At the PBE+U level, wurtzite ZnO (P63mc, no. 186) shows an electron effective mass of 0.21 m_e. In the lab, it shows an electron mass of 0.27 m_e (mean value). According to WC, hexagonal La2O3 (P-3m1) (-3% biaxial strain in the (0001) plane, other dimensions held) has an electron effective mass of 1.20 m_e.